Within r2SCAN meta-GGA, LaRuPdSi2 (space group I-4m2) is found to have a length of lattice vector a of 4.143 Å, a c lattice constant of 10.41 Å, a density of 7.480 g/cc, an average nearest-neighbor distance of 2.588 Å and a minimum distance between any two atoms of 2.430 Å.

Within r2SCAN meta-GGA, NbMo4Pt2Cu (space group P-4m2) is found to have a length of lattice vector a of 4.943 Å and a c lattice constant of 5.031 Å.

Zn substituting for Ga in TaMn2Ga (space group P4/mmm) (1 of 8 replaced) was studied in r2SCAN meta-GGA, where its length of lattice vector a equals 4.059 Å, its c lattice constant equals 3.335 Å, its doped-site bond distance d_avg, averaged over the 14 nearest neighbours equals 2.796 Å and its volume change per atom equals 0.118 %.

Ta substituting for Ti (site 3 of 3) in Ti3PtSi4 (space group Pm) (1 of 12 replaced) was studied in r2SCAN meta-GGA, where its length of lattice vector a equals 4.908 Å, its unit cell dimension b equals 3.716 Å, its c lattice constant equals 6.482 Å, its doped-site bond distance d_avg, averaged over the 7 nearest neighbours equals 2.654 Å and its volume change per atom equals 0.326 %.

Within r²SCAN+D3(BJ), BiSb3Se4Te2 (space group P1) is found to have a length of lattice vector a of 4.137 Å, a unit cell dimension b of 7.188 Å and a c lattice constant of 10.24 Å.

ordered GaAs0.375Sb0.625 (space group Pm) was studied in r2SCAN meta-GGA, where its length of lattice vector a equals 7.308 Å, its unit cell dimension b equals 4.219 Å and its c lattice constant equals 13.99 Å.

Within r2SCAN meta-GGA, KFeSe2 (space group C2/c) is found to have a length of lattice vector a of 7.347 Å, a unit cell dimension b of 11.77 Å and a c lattice constant of 5.659 Å.

Within r2SCAN meta-GGA, Na substituting for Ti in B2 TiRu (12.5% Na-doped) is found to have a length of lattice vector a of 3.071 Å, a doped-site bond distance d_avg, averaged over the 8 nearest neighbours of 2.708 Å and a volume change per atom of 0.460 %.

Within r2SCAN meta-GGA, YCu4Ga (space group Cmmm) is found to have a length of lattice vector a of 5.038 Å, a unit cell dimension b of 8.689 Å and a c lattice constant of 4.107 Å.

Within r2SCAN meta-GGA, Hf substituting for Sr (next to 8 Ag and 4 Zn) in Sr2Ag3Zn (space group Fmmm) (1 of 12 replaced) is found to have a length of lattice vector a of 8.075 Å, a unit cell dimension b of 9.333 Å, a c lattice constant of 16.19 Å, a doped-site bond distance d_avg, averaged over the 12 nearest neighbours of 3.119 Å and a volume change per atom of -3.535 %.

Within r2SCAN meta-GGA, Si substituting for Al in Hf3AlN (space group Cmcm) (1 of 6 replaced) is found to have a length of lattice vector a of 3.311 Å, a unit cell dimension b of 11.32 Å, a c lattice constant of 8.788 Å, a doped-site bond distance d_avg, averaged over the 8 nearest neighbours of 2.805 Å and a volume change per atom of -0.924 %.

Cu substituting for Ag in φ-AgIn2 (1 of 8 replaced) was studied in r2SCAN meta-GGA (remark: doubtful: the k-mesh, or the interpolation on it, may be too coarse), where its length of lattice vector a equals 6.886 Å and its c lattice constant equals 5.577 Å.